First-principles data

We ran HSE06 on the (11-20) surface of MnHgSe2 in R-3m (10.0 Å film) and found that its N(E) within ~0.2 eV of EF is 0.199 states/eV per atom, its spin polarization around the Fermi energy is 73.55 % and its largest local magnetic moment (spin contribution) is 3.977 Bohr magnetons.

When Cu3AsS4 in P-43m is calculated with vdW-DF-cx, the N(E) within ~0.4 eV of EF is 0.366 states/eV per atom.

We ran HSE06 on the (0 0 1) face of BaCdO2 in Pnma, orthorhombic (slab thickness = 6.0 Å) and found that its EA is 2.8 eV.

When orthorhombic Pt3Si is calculated with WC, the N(E) within ~0.4 eV of EF is 0.321 states/eV per atom.

When Au2SnBi in Pmmn is calculated with v2-sregTM, the theoretical bandgap energy is 0.0 eV.

We ran AM05 on a neutral vacancy on the chlorine sublattice in antarcticite (CaH12O6Cl2) (42-atom simulation cell) and found that its total magnetic moment per cell is 0.998 Bohr magnetons and its largest local magnetic moment (spin contribution) is 0.153 Bohr magnetons.

When an arsenic-for-bismuth substitution (9-fold site) in Ca5Bi3O in Fmmm, orthorhombic (substitution level 1/12) is calculated with PBEsol, the a-axis lattice constant is 11.73 Å, the unit-cell parameter b is 11.63 Å, the c is 14.39 Å, the mean dopant–neighbour distance over the 9 closest atoms is 3.188 Å and the relative change in mean atomic volume is -1.555 %.

We ran HSE06 on a beryllium-for-silicon substitution in ditantalum silicide in I4/mcm, tetragonal (dopant: Be, 25%) and found that its N(E) within ~0.4 eV of EF is 0.358 states/eV per atom.